First-principles data

Within PET-OMat-S (machine-learned potential), IrCu5Al4 in C2/m is found to have a min. optical phonon freq. at Γ (imag. as negative) of 75.47 1/cm.